LAK on r2SCAN geometries predicts that an O atom (bonded to 1 In, 1 Ga and 2 Zn at 1.89 to 2.25 Å) in amorphous InGaZnO4 (cooled at 3 K/ps) (defect-free, quenched sample 2) (remark: such values missed their lab check; a learned potential made the glass) has a ¹⁷O C_Q of -1.81 MHz.